Computed values

amorphous InGaZnO4 by r2SCAN meta-GGA (remark: a learned potential made the glass) → mean In-O bond length 2.178 Å, mean Ga-O bond length 1.890 Å, mean Zn-O bond length 2.019 Å, mean coordination number of In 5.47, mean coordination number of Ga 4.34, mean coordination number of Zn 4.27